| formula | system | method | mean QTAIM charge q(O) of 2 atoms 4.3 Å from the centre of the defect [e] | q_Bader(O) for one atom 4.7 Å from the defect center [e] |
|---|---|---|---|---|
| monoclinic HfO2 | (Li_i + La_Hf) complex, in the q = 0 charge state | DFT-r2SCAN | -1.36 | -1.35 |